DFT results

TiHf<sub>3</sub>S<sub>4</sub>Se<sub>4</sub> (space group Pm) was studied in r²SCAN+D3(BJ) (remark: doubtful), where its conduction-band effective mass equals 0.65 m_0.